DFT results

With DD-RSH-CAM with spin-orbit coupling, we obtain for ThMo6Se3S5 (R3) a computed excess of the least direct gap over the band gap by DD-RSH-CAM of 0.22 eV. Calculations on ordered CuAlTe0.5S1.5 (C2) with DD-RSH-CAM with spin-orbit coupling yield a computed excess of the least direct gap over the band gap by DD-RSH-CAM of 0.04 eV.